Simulation summary

molybdenum thermal ALD on the Mo(110) surface by alternating Mo(CH$_2$CHCHCH$_2$)$_3$ and N$_2$O pulses, doses: 10 Pa for 2 s then 100 Pa for 10 s, with 5 s purges by a mean-field microkinetic model on rev-vdW-DF2 (worse than guessing on published processes) (remark: this model missed its lab check; depends on steps whose barriers are unknown; the precursor already loosens a ligand as it lands; the model has no sink for the precursor's carbon, so any that stays limits growth; saturation is unsure, as dense layers rebuild the surface; no growth of Mo, with solid MoO2 favoured; that may be false, as this functional puts deposition too far uphill; not yet steady) → net growth per cycle (GPC) of Mo at 100 °C 0.00 atoms/nm²